Simulation summary

compound; symmetry; functional; modulus of rigidity [GPa]; Young's modulus (Y) [GPa]
Nb12TlInSi4C6; P-6, no. 174; r2SCAN; 94; 242
Er4BiSb3; Pm-3m, no. 221; r2SCAN; 42; 104
Sr6Mg2Sb2Te5; P-3m1; r2SCAN+rVV10; 24; 61
Ru4Ir6Sb11Te9; P1, no. 1; r2SCAN+rVV10; 76; 190
Ir3Pt5P3; I41md, no. 109; PBEsol; 77; 211
ScW2Mo; P4/nmm, no. 129; r2SCAN; 82; 209
CrVO4 (chromium vanadate); Imma, no. 74; r2SCAN+U; 86; 216
RbHf3N4; R-3m, no. 166; r2SCAN; 100; 249
Mn15Ni47BeB; Imm2, no. 44; PBEsol; 100; 258
BaCuO2 (barium cuprate); P42/mmc, no. 131; r2SCAN+U; 52; 136
Li3IrPd4Cd4In4; P4/mmm, no. 123; r2SCAN+rVV10; 32; 86
FrScTe2; C2/c, no. 15; r2SCAN; 6; 16
MgHg2Se2S; Cmc21; r2SCAN+rVV10; 14; 39
VMo6S8; P1, no. 1; r2SCAN; 39; 101
Ba3Ga2N4; Pnna, no. 52; r2SCAN; 32; 84
Ir4SnSb3; Pmm2, no. 25; r2SCAN; 71; 187
Mg3CdTe4; I-42m, no. 121; r2SCAN+rVV10; 13; 36
Zn9In(CN2)10; P1, no. 1; r2SCAN; 21; 58
GaNb5O12; Cmmm, no. 65; r2SCAN; 101; 265
Ba7Cd2Te8; R-3m, no. 166; r2SCAN+rVV10; 16; 41
KZr3O2N2; R-3m, no. 166; r2SCAN; 90.3; 228
W4Co2InSn; Cmcm; r2SCAN; 94; 239
ZrSiSe (zirconium silicon selenide); I4/mmm, no. 139; r2SCAN+rVV10; 70; 174
Ca3Cu12NiO16; Fmm2, no. 42; r2SCAN; 57; 154